First-principles data

rhombohedral SrPdF6 [R-3m, #166] | LDA (remark: doubtful: it includes the strain energy of another functional's geometry) | formation enthalpy -2.53 eV atom⁻¹
monoclinic FePdNi [C2/m, #12] | AM05 (remark: doubtful: it includes the strain energy of another functional's geometry) | formation enthalpy -0.02 eV atom⁻¹
Ba3PSb [Pmmn] | r2SCAN | formation enthalpy -1.27 eV atom⁻¹
tetragonal Ni4Rh5Zn [P4/mmm, #123] | LAK (remark: doubtful: it includes the strain energy of another functional's geometry) | formation enthalpy 0.08 eV atom⁻¹
orthorhombic TaCoTe5 [Cmcm, #63] | r²SCAN+rVV10 | formation enthalpy -0.25 eV atom⁻¹
monoclinic Hg3AsCl2Br [Pm, #6] | MACE-MPA-0 (machine-learned potential) | formation enthalpy -0.45 eV atom⁻¹
tetragonal C6H8FNS2 [P4_1, #76] | SevenNet-0+D3(BJ) (machine-learned potential) | formation enthalpy -0.16 eV atom⁻¹
tetragonal Rb3CrO4 [I-42m, #121] | WC (remark: doubtful: it includes the strain energy of another functional's geometry) | formation enthalpy -2.00 eV atom⁻¹
CrPt2Cu [P4/mmm] | r2SCAN | formation enthalpy -0.36 eV atom⁻¹
SbB2N3 [P63/m] | vdW-DF3-opt2 (remark: doubtful: it includes the strain energy of another functional's geometry) | formation enthalpy -0.24 eV atom⁻¹
rhombohedral CdGa2SiO6 [R3, #146] | PBEsol | formation enthalpy -1.92 eV atom⁻¹
triclinic K3Ag2AuAs2 [P1, #1] | PBEsol | formation enthalpy -0.38 eV atom⁻¹